Computed values

Crystal & Symmetry & Case & Theory & Remark & Result \\
\hline
an interstitial N2 molecule in amorphous InGaZnO4 (cooled at 270 K/ps) & - & at a site beside a void where it rests at charge 0 as an N2 molecule, with N bonded to no metal, and N bonded to In at 2.52 Å, Fermi level at the conduction band minimum, against N2 gas & HISS & a learned potential made the glass; not checked against measurements; without dispersion; one site in one model & formation energy (charge 0) 0.99 eV \\
alpha-quartz SiO2 & P3221 & Tc on Si's site, charge -1, spin 2, about C2 symmetry, nucleus: O with 1 Si at 1.58 Å and 1 Tc at 1.96 Å, 1.96 Å from the atom with the most spin, mean of 2 alike & r2SCAN on HSE06 geometries & - & quadrupole coupling eQVzz/h of ¹⁷O -3.42 MHz; net spin on the atom (in its Voronoi cell) 0.167 electrons \\